First-principles data

* reaction MoH2(cyclo[CCHCHCHCH])(Cp)* → MoH2(Cp)* + cyclo[CCHCHCHCH]* on Si-terminated hexagonal MoSi2(10-11): harmonic transition-state theory on optB88-vdW//rev-vdW-DF2 (remark: the same calculation in rev-vdW-DF2 missed its lab check on barriers) log10 of the forward rate constant in s⁻¹ (200 °C) 10.2, log10 of the forward rate constant in s⁻¹ (300 °C) 10.7, log10 of the forward rate constant in s⁻¹ (400 °C) 11.0, log10 of the backward rate constant in s⁻¹ (300 °C, per site at unit coverages) 4.3
* Al(C2H5)2(acac)* → Al(C2H5)2* + acac* step on the Al-terminated (100) facet of NiAl, acac: acetylacetonate: harmonic transition-state theory on RPBE//rev-vdW-DF2 (remark: only an estimate, as no saddle converged) log10 of the forward rate constant in s⁻¹ (200 °C) 7.1, log10 of the forward rate constant in s⁻¹ (300 °C) 8.3, log10 of the forward rate constant in s⁻¹ (400 °C) 9.2, log10 of the backward rate constant in s⁻¹ (300 °C, per site at unit coverages) 8.0, log10 of the reaction probability per collision from the gas (300 °C) -2.4
* surface reaction CH3CHNCH3* → CH3CNCH3* + H* over η2-CuAl(001) (Al/Cu termination, b < c < a setting): harmonic transition-state theory on optB88-vdW//rev-vdW-DF2 (remark: the same calculation in rev-vdW-DF2 missed its lab check on barriers) log10 of the forward rate constant in s⁻¹ (200 °C) 9.3, log10 of the forward rate constant in s⁻¹ (300 °C) 10.1, log10 of the forward rate constant in s⁻¹ (400 °C) 10.6, log10 of the backward rate constant in s⁻¹ (300 °C, per site at unit coverages) 8.9, log10 of the reaction probability per collision from the gas (300 °C) 0.0
* elementary step (CH3)3CNH2* → (CH3)3CNH* + H* on C6H6-covered Mo(110) with 1.7 preadsorbed C6H6 per nm², surface cell area 1.75 nm²: harmonic transition-state theory on RPBE//rev-vdW-DF2 (remark: may be too fast, as any rise to the separated fragments isn't counted) log10 of the forward rate constant in s⁻¹ (200 °C) 3.4, log10 of the forward rate constant in s⁻¹ (300 °C) 5.0, log10 of the forward rate constant in s⁻¹ (400 °C) 6.2
* reaction RuCp2* + H* → Ru(Cp)* + CpH* on Ru(10-15) precovered with 11.8 H per nm², surface cell area 1.69 nm²: harmonic transition-state theory on RPBE//rev-vdW-DF2 (remark: an adsorbate's ring lies on the surface, and has nearly left its metal; the barrier may be far too high, as the path may not begin at the reactant's lowest pose; the barrier may be too low, as DFT didn't follow the whole path; DFT didn't follow the whole path; may be too fast, as any rise to the separated fragments isn't counted) log10 of the forward rate constant in s⁻¹ (200 °C, per site at unit coverages) -4.6, log10 of the forward rate constant in s⁻¹ (300 °C, per site at unit coverages) -1.3, log10 of the forward rate constant in s⁻¹ (400 °C, per site at unit coverages) 1.0
* the reaction CH4* → CH3* + H* on Ru/Si-terminated CsCl-type RuSi(110) precovered with 8.2 CH3 per nm², 0.97 nm² cell: harmonic transition-state theory on RPBE//rev-vdW-DF2 (remark: the surface itself rearranges; the barrier may be too high, as the path starts above the reactants' lowest state; the layer rearranges into a higher form than its reference, and a lower one may exist) log10 of the forward rate constant in s⁻¹ (200 °C) -17.8, log10 of the forward rate constant in s⁻¹ (300 °C) -13.0, log10 of the forward rate constant in s⁻¹ (400 °C) -9.6
* decomposition of surface-bound CHCHCHCHCHO to surface-bound CHCHCHCHCO and hydrogen adatom on Pt(111): harmonic transition-state theory on r2SCAN+rVV10//rev-vdW-DF2 (remark: the same calculation in rev-vdW-DF2 missed its lab check on barriers) log10 of the forward rate constant in s⁻¹ (200 °C) 9.6, log10 of the forward rate constant in s⁻¹ (300 °C) 10.1, log10 of the forward rate constant in s⁻¹ (400 °C) 10.5, log10 of the backward rate constant in s⁻¹ (300 °C, per site at unit coverages) 3.6
* the reaction CH3CHCH3* → CH3CCH3* + H* on Al-terminated Ni2Al3(10-11): harmonic transition-state theory on rev-vdW-DF2 (remark: this method missed its lab check on barriers) log10 of the forward rate constant in s⁻¹ (200 °C) 0.2, log10 of the forward rate constant in s⁻¹ (300 °C) 2.6, log10 of the forward rate constant in s⁻¹ (400 °C) 4.2, log10 of the backward rate constant in s⁻¹ (300 °C, per site at unit coverages) 3.1
* reaction Ir(EtCp)(chd)* + O* → Ir(EtCp)* + cyclo[CH(O)CHCH2CH2CHCH]* on Ir(211) precovered with 7.7 O per nm², 1.82 nm² cell, chd: 1,3-cyclohexadiene: harmonic transition-state theory on RPBE//rev-vdW-DF2 (remark: an adsorbate's ring lies on the surface, and has nearly left its metal; the barrier may be too high, as the path starts above the reactants' lowest state; the path may rise further; only an estimate, as no saddle converged; may be too fast, as any rise to the separated fragments isn't counted; further bonds break past the saddle) log10 of the forward rate constant in s⁻¹ (200 °C, per site at unit coverages) 10.2, log10 of the forward rate constant in s⁻¹ (300 °C, per site at unit coverages) 11.3, log10 of the forward rate constant in s⁻¹ (400 °C, per site at unit coverages) 12.1
* reaction Al(dmap)I* → AlI* + dmap* on Al/Cu-terminated θ-CuAl2(101), dmap: 1-dimethylamino-2-propoxide: harmonic transition-state theory on optB88-vdW//rev-vdW-DF2 (remark: the same calculation in rev-vdW-DF2 missed its lab check on barriers) log10 of the forward rate constant in s⁻¹ (200 °C) -1.8, log10 of the forward rate constant in s⁻¹ (300 °C) 1.0, log10 of the forward rate constant in s⁻¹ (400 °C) 2.9, log10 of the backward rate constant in s⁻¹ (300 °C, per site at unit coverages) 5.6
* reaction Ti(N(CH3)2)4* → Ti(CH3NCH2)(N(CH3)2)3* + H* on Si/Ti-terminated C54-TiSi2(131) (axes a < b < c): harmonic transition-state theory on optB88-vdW//rev-vdW-DF2 (remark: the same calculation in rev-vdW-DF2 missed its lab check on barriers) log10 of the forward rate constant in s⁻¹ (200 °C) 4.2, log10 of the forward rate constant in s⁻¹ (300 °C) 5.8, log10 of the forward rate constant in s⁻¹ (400 °C) 6.9, log10 of the backward rate constant in s⁻¹ (300 °C, per site at unit coverages) 1.8, log10 of the reaction probability per collision from the gas (300 °C) 0.0
* reaction HfHCpN* → HfCpN* + H* on Hf/N-terminated HfN(100): harmonic transition-state theory on rev-vdW-DF2 (remark: this method missed its lab check on barriers) log10 of the forward rate constant in s⁻¹ (200 °C) -0.2, log10 of the forward rate constant in s⁻¹ (300 °C) 2.2, log10 of the forward rate constant in s⁻¹ (400 °C) 3.9, log10 of the backward rate constant in s⁻¹ (300 °C, per site at unit coverages) 9.2
* SiHF* → SiF* + H* on Co/Si-terminated CoSi2(110): harmonic transition-state theory on optB88-vdW//rev-vdW-DF2 (remark: the same calculation in rev-vdW-DF2 missed its lab check on barriers) log10 of the forward rate constant in s⁻¹ (200 °C) 9.8, log10 of the forward rate constant in s⁻¹ (300 °C) 10.3, log10 of the forward rate constant in s⁻¹ (400 °C) 10.6, log10 of the backward rate constant in s⁻¹ (300 °C, per site at unit coverages) 8.0
* the reaction AlH3* → AlH2* + H* on Al/Ru-terminated RuAl(110): harmonic transition-state theory on r2SCAN+rVV10//rev-vdW-DF2 (remark: the same calculation in rev-vdW-DF2 missed its lab check on barriers; the slab's lower magnetic state isn't used) log10 of the forward rate constant in s⁻¹ (200 °C) 12.6, log10 of the forward rate constant in s⁻¹ (300 °C) 12.7, log10 of the forward rate constant in s⁻¹ (400 °C) 12.8, log10 of the reaction probability per collision from the gas (300 °C) 0.0
* reaction Ni(iPr-dad)* → Ni(CH3CH(CH3)NCHCHNC(CH3)CH3)* + H* on Ni/Si-terminated NiSi(010) (axes b < a < c), iPr-dad: 1,4-diisopropyl-1,4-diazabutadiene: harmonic transition-state theory on optB88-vdW//rev-vdW-DF2 (remark: the same calculation in rev-vdW-DF2 missed its lab check on barriers; the surface itself rearranges) log10 of the forward rate constant in s⁻¹ (200 °C) 7.3, log10 of the forward rate constant in s⁻¹ (300 °C) 8.1, log10 of the forward rate constant in s⁻¹ (400 °C) 8.8
* decomposition of adsorbed SiClCH3 to adsorbed SiCH3 and adsorbed Cl on silicon-terminated HfSi(210) (indexed with b < c < a): harmonic transition-state theory on optB88-vdW//rev-vdW-DF2 (remark: the same calculation in rev-vdW-DF2 missed its lab check on barriers; the saddle has no imaginary mode on a rigid slab) log10 of the forward rate constant in s⁻¹ (200 °C) 12.1, log10 of the forward rate constant in s⁻¹ (300 °C) 12.2, log10 of the forward rate constant in s⁻¹ (400 °C) 12.3, log10 of the backward rate constant in s⁻¹ (300 °C, per site at unit coverages) 12.3
* reaction Rh(EtCp)(cod)* → Rh(EtCp)* + cod* on Rh(211) precovered with 7.9 O per nm², 1.78 nm² cell, cod: 1,5-cyclooctadiene: harmonic transition-state theory on RPBE//rev-vdW-DF2 (remark: the layer rearranges into a higher form than its reference, and a lower one may exist; DFT didn't follow the whole path; may be too fast, as any rise to the separated fragments isn't counted; the reactant is unbound in this method, so this means little) log10 of the forward rate constant in s⁻¹ (200 °C) -8.7, log10 of the forward rate constant in s⁻¹ (300 °C) -4.7, log10 of the forward rate constant in s⁻¹ (400 °C) -1.9
* surface reaction NH3_ad → NH2_ad + H_ad on Si-terminated NbSi2(10-12) in the presence of 5.9 coadsorbed N per nm², surface cell area 1.53 nm²: harmonic transition-state theory on r2SCAN+rVV10//rev-vdW-DF2 (remark: the same calculation in rev-vdW-DF2 missed its lab check on clean surfaces' barriers; the surface itself rearranges; the layer rearranges into a lower form than its reference; an adsorbed state may be short-lived; the layer has a lower arrangement that the search missed; counts from the reactant's rearranged layer; the top may be too high, as its layer is in a higher form than the reactant's) log10 of the forward rate constant in s⁻¹ (200 °C) 2.6, log10 of the forward rate constant in s⁻¹ (300 °C) 4.2, log10 of the forward rate constant in s⁻¹ (400 °C) 5.4
* the reaction Si3H8* → SiH3SiHSiH3* + H* on Co/Si-terminated CoSi(100) precovered with 3.4 CH2CHCH2 per nm², 1.17 nm² cell: harmonic transition-state theory on r2SCAN+rVV10//rev-vdW-DF2 (remark: the same calculation in rev-vdW-DF2 missed its lab check on clean surfaces' barriers; the layer rearranges into a higher form than its reference, and a lower one may exist; it may split as it lands; the slab's lower magnetic state isn't used) log10 of the forward rate constant in s⁻¹ (200 °C) 8.0, log10 of the forward rate constant in s⁻¹ (300 °C) 8.7, log10 of the forward rate constant in s⁻¹ (400 °C) 9.2
* the reaction HI* + O* → OH* + I* on Si/Ti-terminated Ti5Si3(0001): harmonic transition-state theory on optB88-vdW//rev-vdW-DF2 (remark: the same calculation in rev-vdW-DF2 missed its lab check on barriers; the program warned about an electronic state; an adsorbed atom has sunk below the surface; the barrier may be far too high, as the path may not begin at the reactant's lowest pose) log10 of the forward rate constant in s⁻¹ (200 °C, per site at unit coverages) 5.1, log10 of the forward rate constant in s⁻¹ (300 °C, per site at unit coverages) 6.5, log10 of the forward rate constant in s⁻¹ (400 °C, per site at unit coverages) 7.5
* the reaction AlH3(N(CH3)3)* → AlH3* + N(CH3)3* on Al/Co-terminated CoAl(110) precovered with 3.3 CH2CHCH2 per nm², 0.91 nm² cell: harmonic transition-state theory on optB88-vdW//rev-vdW-DF2 (remark: the same calculation in rev-vdW-DF2 missed its lab check on clean surfaces' barriers; only an estimate, as no saddle converged; may be too fast, as any rise to the separated fragments isn't counted) log10 of the forward rate constant in s⁻¹ (200 °C) 9.4, log10 of the forward rate constant in s⁻¹ (300 °C) 10.1, log10 of the forward rate constant in s⁻¹ (400 °C) 10.7, log10 of the reaction probability per collision from the gas (300 °C, if the layer doesn't block it) 0.0
* reaction TaH3(NH3)Cp2* → TaH3Cp2* + NH3* on N-terminated ε-TaN(10-11): harmonic transition-state theory on rev-vdW-DF2 (remark: this method missed its lab check on barriers; an adsorbate's ring lies on the surface, and has nearly left its metal) log10 of the forward rate constant in s⁻¹ (200 °C) 6.6, log10 of the forward rate constant in s⁻¹ (300 °C) 7.8, log10 of the forward rate constant in s⁻¹ (400 °C) 8.6, log10 of the backward rate constant in s⁻¹ (300 °C, per site at unit coverages) -7.4
* Si3H8* → SiH3SiH2* + SiH3* step on Si-terminated TaSi2(10-12) already holding 7.9 CH3O* per nm², surface cell area 1.53 nm²: harmonic transition-state theory on RPBE//rev-vdW-DF2 (remark: the surface itself rearranges; the layer rearranges into a lower form than its reference; an adsorbed state may be short-lived; it may split as it lands; the layer has a lower arrangement that the search missed; counts from the reactant's rearranged layer; the top may be too high, as its layer is in a higher form than the reactant's; the search may have missed a lower arrangement of the layer; may include a further rebuilding of the surface; getting through the layer probably has a higher barrier; only an estimate, as no saddle converged; the reactant is unbound in this method, so this means little) log10 of the forward rate constant in s⁻¹ (200 °C) -19.8, log10 of the forward rate constant in s⁻¹ (300 °C) -14.6, log10 of the forward rate constant in s⁻¹ (400 °C) -11.0
* reaction Sc(MeCp)3* → Sc(cyclo[C(CH2)CHCHCHCH])(MeCp)2* + H* on Al/Sc-terminated Al3Sc(111) precovered with 2.5 CH3CH(CH2)CH3 per nm², surface cell area 2.03 nm²: harmonic transition-state theory on r2SCAN+rVV10//rev-vdW-DF2 (remark: the same calculation in rev-vdW-DF2 missed its lab check on clean surfaces' barriers; the surface itself rearranges; the layer rearranges into a higher form than its reference, and a lower one may exist; may be too fast, as any rise to the separated fragments isn't counted) log10 of the forward rate constant in s⁻¹ (200 °C) -0.7, log10 of the forward rate constant in s⁻¹ (300 °C) 1.7, log10 of the forward rate constant in s⁻¹ (400 °C) 3.3